{"compound": "InGaTe3 (indium gallium telluride)", "space_group": "Cc", "system": "(1 1 -1)-oriented surface", "method": "r2SCAN", "remark": "perhaps lowered by a distortion", "surface energy σ [J/m²]": 0.38}
{"compound": "(0 0 1)-oriented NbSbO5 surface", "space_group": "C2/c", "method": "r²SCAN+rVV10", "surface energy σ [J/m²]": 1.22}
{"compound": "Ba2TiO4 (barium titanium oxide)", "space_group": "P2_1/c", "system": "(1 1 0)-oriented surface", "method": "r²SCAN+rVV10", "surface energy σ [J/m²]": 0.85}
{"compound": "(3 3 1)-oriented intermetallic NbW3 surface", "space_group": "Fm-3m", "method": "r²SCAN+rVV10", "surface energy σ [J/m²]": 3.86}
{"compound": "Cu2InGaTe4 (copper indium gallium telluride)", "space_group": "I-4", "system": "(1 0 0)-oriented surface", "method": "r²SCAN+rVV10", "surface energy σ [J/m²]": 0.70}
{"compound": "(0 0 1)-oriented intermetallic La2CoSn4 surface", "space_group": "Amm2", "method": "r2SCAN", "surface energy σ [J/m²]": 0.92}
{"compound": "(1 1 0)-oriented zincblende GeSi surface", "method": "r2SCAN", "surface energy σ [J/m²]": 1.44}
{"compound": "(2 1 0)-oriented Mg2SeS surface", "space_group": "Pna2_1", "method": "r2SCAN", "surface energy σ [J/m²]": 0.57}
{"compound": "(1 1 1)-oriented intermetallic Re7Ni9 surface", "space_group": "I4/mmm", "method": "r2SCAN", "surface energy σ [J/m²]": 2.48}
{"compound": "(0 1 0)-oriented Ba4P2O surface", "space_group": "Cmce", "method": "r2SCAN", "surface energy σ [J/m²]": 0.46}
{"compound": "(1 0 1)-oriented Sn2TeS surface", "space_group": "P2_1/m", "method": "r2SCAN", "surface energy σ [J/m²]": 0.20}
{"compound": "GaSiO3", "space_group": "I41/a", "system": "(100) surface", "method": "r2SCAN", "surface energy σ [J/m²]": 0.69}